First-principles data

IrMn (space group P4/mmm), -1.2% biaxial strain in the (001) plane by PBEsol -> magnetic moment 0.0 μB per atom